HSE06 hybrid DFT run on alpha-gallium nitride, Os on the Ga site (OsGa), charge 0, spin 1/2, about Cs symmetry, nucleus: Ga with 4 N at 1.94 to 1.97 Å, 3.32 Å from the atom with the most spin, mean of 2 alike (remark: the isotropic part lacks core polarization) finished: ⁶⁹Ga principal hyperfine coupling constant (smallest in magnitude) = 29.0 MHz, intermediate-magnitude principal value of the ⁶⁹Ga hyperfine tensor = 29.4 MHz, largest-magnitude principal value of the ⁶⁹Ga hyperfine tensor = 34.1 MHz